DFT results

At the RPBE-D3//r²SCAN+rVV10 level, AlMe2Cl adsorbed on bare Si(111), with adatoms and rest atoms (2×2) (molecular adsorption, coverage 0.65 nm⁻²) (remark: the same calculation in r2SCAN+rVV10 missed its lab check; partly dissociated, with a bond stretched by over 18%; counts from the monomer, though the vapour can be largely dimers; at best metastable, as a reacted form is lower in r2SCAN+rVV10) shows an adsorption energy (negative if bound) of -1.31 eV.

At the HSE06 on r²SCAN geometries level, an O atom (bonded to 1 In, 1 Ga and 1 Zn; 2.71 Å from the defect) at an O vacancy holding two H (charge 0; as two H on metals; the missing O was bonded to 1 In, 1 Ga and 1 Zn; nearest metals Ga at 1.9 Å, Zn at 2.3 Å, In at 2.5 Å, Ga at 2.8 Å and Ga at 3.1 Å) in InGaZnO₄ with an amorphous structure (remark: such values missed their lab check; a learned potential made the glass; includes a lasting rearrangement of the glass) shows a quadrupole coupling C_Q of ¹⁷O of 6.12 MHz.

According to r²SCAN ΔSCF on r²SCAN+rVV10 geometries, an N atom (in C8H25N4Sn; bonded to 2 C and Sn; accepting an H bond from O) of reacted Sn(NMe2)4 (turned into C8H25N4Sn (with H from the slab, on O)) on am-SiO₂ with a surface OH concentration of 4.1 per nm² (surface concentration Γ = 0.69 nm⁻²) (remark: not checked against measurements; one small patch, and a learned potential made the glass; the surface is metastable, as it has a lower form; other products may be lower) has a core-level N 1s binding-energy shift (relative to N bonded to 2 C and Sn in gaseous Sn(NMe2)4) of 1.00 eV, an initial-state part of the N 1s shift (relative to N bonded to 2 C and Sn in gaseous Sn(NMe2)4) of 1.61 eV and a final-state (screening) part of the N 1s shift (relative to N bonded to 2 C and Sn in gaseous Sn(NMe2)4) of -0.61 eV.

At the rev-vdW-DF2//r²SCAN+rVV10 level, the reaction [C2H5S]* + HfCl4 → Cl* + [C2H5S]HfCl3 at a full inhibitor layer of ethanethiol (bound by EtSH + OH* → C2H5S* + H2O; 3.3 per nm²), less one molecule per cell, on amorphous HfO₂ film surface with an areal OH density of 6.7/nm² (1.19 nm² periodic slab model) (remark: not checked against measurements; one patch of a glass that a learned potential made) shows a reaction energy (from the separated reactants to the separated products) of 0.13 eV.

According to CCSD(T) with measured sublimation enthalpies, the reaction RuOF4(g) + 3 HCOOH(g) → Ru(s) + 3 CO2(g) + H2O(g) + 4 HF(g) has a reaction enthalpy at 298 K of -6.89 eV.

At the GGA-PBEsol level, polar orthorhombic (Pca21) Hf0.5Zr0.5O2 with V on 12.5% of the cation sites and N on 6.25% of the anion sites (stress-free, one quasi-random Hf14Zr14V4O60N4 cell, uniform polarization reversal with oxygen crossing the cation planes, through Pbcm) (remark: not checked against measurements) shows a switching barrier of 171.5 meV per formula unit, an energy of the reversed state relative to the start, with the dopants left in place of 76.5 meV per formula unit and a spontaneous polarization (half the charge switched along c) of 79.4 μC/cm².

According to transition-state theory on optB88-vdW//r²SCAN+rVV10, the reaction Ru(PhEt)(Et-chd) → Ru(PhEt)* + Et-chd (Ru(PhEt)(Et-chd) = (1-ethyl-1,4-cyclohexadiene)(ethylbenzene)ruthenium) at a full inhibitor layer of acetic acid (bound by AcOH + NH2* → C2H3O2* + NH3; 4.3 per nm²), less one molecule per cell, on amorphous Si₃N₄ with 4.3×10¹⁴ cm⁻² NH₂ and 4.3×10¹⁴ cm⁻² NH (10 Pa gas pressure, 1.16 nm² cell) (remark: not checked against measurements; from a constrained structure, not a true saddle; its edge-sharing tetrahedra may be unusually reactive; one patch of a glass that a learned potential made; the slab has a lower form; with estimated vibrations) has a log10 of the reaction probability per collision (250 °C) of -15.8.

At the r²SCAN level, a Ga atom (bonded to 4 O; 3.08 Å from the defect) at an O vacancy (charge 0; the missing O was bonded to 1 Ga and 2 Zn; nearest metals Ga at 1.5 Å, Zn at 1.6 Å, Zn at 2.0 Å, Ga at 3.1 Å and Zn at 3.6 Å) in amorphous gallium-zinc oxide (1:2 Ga:Zn) (remark: such values missed their lab check; a learned potential made the glass) shows a quadrupole coupling C_Q of ⁷¹Ga of 10.7 MHz and a field-gradient asymmetry η of 0.64.

At the rev-vdW-DF2 level, CH3C adsorbed on Si-terminated C54-TiSi2(111) shows a net Bader charge on the adsorbate of -1.72 e, a work function change on adsorption (one adsorbate per 1.36 nm²) of -0.14 eV and a highest harmonic wavenumber of the adsorbate of 2965 cm-1.

According to ωB97M-V//ωB97X-D3(BJ), the gas-phase dissociation CF3CHF⁻ → C2HF3 + F⁻ (parent molecule: 1,2,2,2-tetrafluoroethyl radical) (remark: not checked against measurements) has a dissociation energy at 0 K of 1.07 eV.

At the r²SCAN+rVV10//rev-vdW-DF2 level, *SiHCH₃ → *SiCH₃ + *H on t-MoSi₂(112) (tetragonal phase, Si-terminated) (remark: not checked against measurements; the surface itself rearranges) shows a reaction energy (each species adsorbed separately) of -0.34 eV.

At the rev-vdW-DF2//r²SCAN+rVV10 level, the reaction [C2H5O]* + HfCl4 → Cl* + [C2H5O]HfCl3 at a full inhibitor layer of ethanol (bound by EtOH + OH* → C2H5O* + H2O; 5.4 per nm²) on amorphous Al₂O₃ film surface with an areal OH density of 7.2/nm² (1.11 nm² periodic slab model) (remark: not checked against measurements; from a constrained structure, not a true saddle; one patch of a glass that a learned potential made; the slab has a lower form) shows a transition-state energy (relative to the separated reactants) of -0.24 eV and an activation barrier (from the adsorbed state) of 0.44 eV.

At the r²SCAN level, the tin–vacancy pair moving on the silicon sublattice in 4H-SiC (path: the lowest for long-range travel within one plane, charge 0) (remark: a rival form or path lies close; the supercell may bias an open shell's anisotropy; not checked against measurements) shows a lowest principal value of the saddle's elastic dipole less the ground state's orientation average (positive if it expands the crystal) of 6.1 eV, a middle principal value of the saddle's elastic dipole less the ground state's orientation average (positive if it expands the crystal) of 9.8 eV and a highest principal value of the saddle's elastic dipole less the ground state's orientation average (positive if it expands the crystal) of 34.3 eV.

According to r²SCAN with HSE06 band edges, Mn on Zr's site in monoclinic ZrO2 [P21/c] (with the pure elements as reservoirs) (remark: not checked against measurements) has a formation energy with Fermi level in mid gap of 6.20 eV and a most stable charge with Fermi level in mid gap of -1 e.

At the r²SCAN+rVV10 level, the reaction AlCl3(g) + NH2* → NH(AlCl2)* + HCl(g) (exchange with a surface group; the two bonds swap partners) at a surface Ga atom on H/GaN(0001), with the reaction site excluded from the H coverage (fractional H surface coverage 0.75, Ga-H at a neighbouring site, slab supercell with 1.05 nm² surface area per side) (remark: not checked against measurements; no saddle was found; the surface rearranged as it relaxed) shows an activation barrier (from the adsorbed state) of 2.26 eV and an overall barrier (largest rise from any state to a later one, desorption included) of 2.26 eV.

According to r²SCAN+rVV10//rev-vdW-DF2, CH₃C(O)CC(CH₃)O* → CH₃CCC(CH₃)O* + O* on Mo(110) (remark: not checked against measurements) has a reaction energy (each species adsorbed separately) of -1.89 eV.

According to r²SCAN ΔSCF on r²SCAN+rVV10 geometries, a Cl atom (bonded to 3 Cu of the surface; one of 3 alike) of reacted SnCl4 (split into Cl2Sn (on Cu) and 2 × Cl (on Cu)) on adsorbate-free Cu(111) (surface concentration Γ = 1.14 nm⁻²) (remark: its lab check passed, but had no case like this; other products may be lower) has a core-level Cl 2p3/2 binding energy (from the Fermi level, calibrated to one measured line) of 198.30 eV.

According to r²SCAN+rVV10, one Pt atom on free-standing monolayer h-BN with a single B vacancy, at 6% biaxial tension (where it lands) (remark: this method missed its lab check) has a distance from the sheet's mid-plane of 0.69 Å.

At the PBE0-D3(BJ)//ωB97X-D3(BJ) level, the gas-phase dissociative electron attachment e⁻ + SiHMeCl2 → SiMeCl2 + H⁻ (remark: not checked against measurements) shows a thermochemical threshold energy at 0 K of 3.13 eV.

At the CCSD(T)//ωB97X-D3(BJ) level, the gas-phase dissociative electron attachment e⁻ + AlH(OMe)2 → AlH(OMe)⁻ + OCH3 (remark: not checked against measurements) shows a thermochemical threshold energy at 0 K of 3.82 eV.

According to r²SCAN, amorphous In_5Sc_1O_x (remark: a learned potential made the glass; not checked against measurements) has a share of Sc atoms with coordination number 4 of 2 %, a share of Sc atoms with coordination number 5 of 27 %, a share of Sc atoms with coordination number 6 of 67 % and a share of Sc atoms with coordination number 7 of 5 %.

According to r²SCAN, an H atom (of a hydroxyl; nearest O at 0.974 and 1.91 Å; its O has Ga at 1.97 Å (which has 5 O), Zn at 2.04 Å (5 O)) at interstitial H (charge -1; as a hydroxyl; nearest metals Ga at 2.4 Å, Zn at 2.4 Å, Ga at 2.7 Å, Ga at 2.8 Å and Ga at 2.8 Å) in amorphous gallium-zinc oxide (1:1 Ga:Zn) (remark: such values missed their lab check, which had only other elements; a learned potential made the glass; metals trap two of the electrons, and in HSE06 such forms are almost never as stable as charge +1; includes a lasting rearrangement of the glass) has a quadrupole coupling C_Q of ²H of 0.259 MHz and a field-gradient asymmetry η of 0.10.

At the RPBE ΔSCF on r²SCAN+rVV10 geometries level, a C atom (bonded to 3 H and C; one of 2 alike) of intact adsorbed iPrOH on adsorbate-free Ir(111) (surface concentration Γ = 0.98 nm⁻²) shows a core-level C 1s binding energy (from the Fermi level, calibrated to one measured line) of 284.42 eV.

At the r²SCAN-D4/SMD//B3LYP-D4 level, Zr-N scission by HCl at an oxidized Zr nitride surface (aqueous, cluster model Zr(OH)₃-NHZr(OH)₃) (3 additional explicit water molecules, 1 M preassociated etchant, incoming ligand binds to the metal first) (remark: this method missed its lab check; includes the metal's uptake of water; the metal may hold too few waters; forms with a further bridge, which can be much lower, were left out) shows a Gibbs energy of the reactant complex relative to the separated reactants (25 °C) of -161.2 kJ/mol, a Gibbs energy of the first transition state relative to the separated reactants (Zr-Cl forms, 25 °C) of -134.5 kJ/mol, a Gibbs energy of the intermediate relative to the separated reactants (with the bond whole and a new group other than water on the metal, 25 °C) of -171.1 kJ/mol and a Gibbs energy of the product complex relative to the separated reactants (25 °C) of -221.3 kJ/mol.